DFT results

As4SiS8 in #216
functional: hybrid DFT (HSE06)
computed E_gap: 1.59 eV

MgZn4STe4 in #82
functional: LDA+U
hole conductivity effective mass (directional harmonic mean): 0.293 m_0

PtPdPb in #12
functional: DFT-PBEsol
K0: 140 GPa

Na6TePo2 in Immm
functional: r²SCAN+D3(BJ)-ATM
remark: doubtful: it includes the strain energy of another functional's geometry
heat of formation: -1.02 eV/atom